Calculated properties

Within DFT-r2SCAN, the threading screw (c-type) dislocation in GaN in P63mc (Burgers vector [0001], line along [0001], core structure: double 6 ring, with bonds between like atoms, dipole array with cores 19 Å apart) (remark: the same calculation in HSE06 missed its lab check) is found to have a highest occupied level relative to the bulk VBM (bulk band gap 2.37 eV) of 1.07 eV and an E_LUMO − E_VBM(bulk) (bulk Eg = 2.37 eV) of 2.24 eV.
Within HSE06 on r2SCAN geometries, the TED in InN in P63mc, hexagonal (b = 1/3⟨11-20⟩, line direction [0001], slip plane (1-100), lowest-energy core found, dislocation dipole with 19 Å core separation) (remark: this method missed its lab check; a filled level lies in the conduction band, which a lone core would probably empty) is found to have a highest occupied level relative to the bulk VBM (bulk band gap 0.68 eV) of 0.83 eV and an E_LUMO − E_VBM(bulk) (bulk Eg = 0.68 eV) of 1.06 eV.
Within HSE06 on r2SCAN geometries, the 90° Shockley partial on (0001) in ZnO in P63mc, hexagonal (b = 1/3⟨1-100⟩, line direction ⟨11-20⟩, slip plane (0001), lowest-energy core structure found, dislocation dipole array with core separation 15 Å) (remark: this method missed its lab check; the cell has little or no gap, so it may not be converged; an electronic state is unsure; bands overlap or are partly filled) is found to have an E_HOMO − E_VBM(bulk) over both dislocation cores, with bulk Eg = 2.54 eV of 1.87 eV and a lowest unoccupied state above the bulk valence band maximum, over both dislocation cores, for a bulk band gap of 2.54 eV of 1.86 eV.
Within DFT-r2SCAN, the perfect dislocation of pure screw character in ZnSe in F-43m, cubic (dislocation with b = 1/2⟨110⟩ lying along ⟨110⟩, lowest-lying core structure located, periodic dipole model, 20 Å between cores) (remark: the same calculation in HSE06 missed its lab check) is found to have a highest occupied level relative to the bulk VBM (bulk band gap 1.88 eV) of 0.12 eV and an E_LUMO − E_VBM(bulk) (bulk Eg = 1.88 eV) of 1.77 eV.
The Frank partial of interstitial type in SiC in F-43m (Burgers vector 1/3⟨111⟩, line along ⟨110⟩, fault plane (111), lowest core structure found, dipole array with cores 15 Å apart) was studied in HSE06 on r2SCAN geometries (remark: this method missed its lab check; the cell has little or no gap, so it may not be converged; an electronic state is unsure), where its E_HOMO − E_VBM(bulk) over both dislocation cores, with bulk Eg = 2.23 eV equals 2.19 eV and its lowest unoccupied state above the bulk valence band maximum, over both dislocation cores, for a bulk band gap of 2.23 eV equals 2.35 eV.
Within dielectric-dependent r2SCAN hybrid on r2SCAN geometries, 90° Shockley partials in BAs in F-43m, cubic (Burgers vector 1/6⟨112⟩, line along ⟨110⟩, glide plane (111), core structure: glide set, with the single-period reconstruction, dipole array with cores 16 Å apart) (remark: the same calculation in HSE06 missed its lab check; the cell has little or no gap, so it may not be converged; an electronic state is unsure; bands overlap or are partly filled) is found to have an E_HOMO − E_VBM(bulk) over both dislocation cores, with bulk Eg = 1.9 eV of 0.02 eV and a lowest unoccupied state above the bulk valence band maximum, over both dislocation cores, for a bulk band gap of 1.9 eV of 0.22 eV.
Within DFT-r2SCAN, 30° Shockley partials in ZnTe in F-43m, cubic (Burgers vector 1/6⟨112⟩, line along ⟨110⟩, glide plane (111), core structure: glide set, unreconstructed, dipole array with cores 20 Å apart) (remark: the same calculation in HSE06 missed its lab check) is found to have an E_HOMO − E_VBM(bulk) over both dislocation cores, with bulk Eg = 1.8 eV of 0.58 eV and a lowest unoccupied state above the bulk valence band maximum, over both dislocation cores, for a bulk band gap of 1.8 eV of 1.64 eV.
The interstitial Frank partial in AlP in F-43m, cubic (b = 1/3⟨111⟩, line direction ⟨110⟩, stacking fault on (111), lowest-energy core structure found, dislocation dipole array with core separation 19 Å) was studied in HSE06 on r2SCAN geometries (remark: this method missed its lab check), where its E_HOMO − E_VBM(bulk) over both dislocation cores, with bulk Eg = 2.28 eV equals 1.25 eV and its lowest unoccupied state above the bulk valence band maximum, over both dislocation cores, for a bulk band gap of 2.28 eV equals 1.75 eV.